* Ga3AlPAs3 in P3m1, neutral Ga vacancy (next to 3 As and 1 P), 32-atom cell, from the pure elements: SCAN (remark: doubtful: it includes the strain energy of another functional's geometry) formation energy E$_f$ 3.6 eV
* BaPtZn$_3$ in I4mm, neutral V$_{Zn}$ center (4-fold site), 25-atom cell, from the pure elements: LDA (remark: doubtful: it includes the strain energy of another functional's geometry) formation energy E$_f$ 1.0 eV
* Ge$_2$LaO$_7$Sc in C2, neutral O$_{i}$ center, 33-atom cell, from the pure elements: HSE06 formation energy E$_f$ 1.5 eV
* ordered In$_{0.5}$Al$_{1.5}$BP$_3$ in P1, neutral V$_{B}$ center (site 2 of 2), 24-atom cell, from the pure elements: r2SCAN formation energy E$_f$ 1.1 eV